formula	symmetry	functional	remark	highest zone-center phonon frequency [cm⁻¹]
IrCuAl₄	I422	DFT-PBE	without LO-TO splitting	337